{"formula": "Mg2TaO3", "sg": "C2/m", "xc": "r²SCAN", "mean distance between the tantalum site and the 6 closest atoms [angstrom]": 2.248}
{"formula": "LiBi4Ta3O14", "sg": "C2/c", "xc": "r²SCAN", "mean distance between the tantalum site and the 6 closest atoms [angstrom]": 1.993}